Simulation summary

crystal; system; method; remark; binding energy (positive if bound) relative to interstitial H 3.5 Å into the amorphous SiO2 (Fermi level at the CBM of amorphous La2O3) [eV]
V_O with added H near the a-La2O3/a-SiO2 interface; in the amorphous SiO2, 0.3 Å away from interface 1; r²SCAN; "one site in one model; includes a wider rearrangement of the stack; its depth differs with its charge; not checked against measurements"; 0.27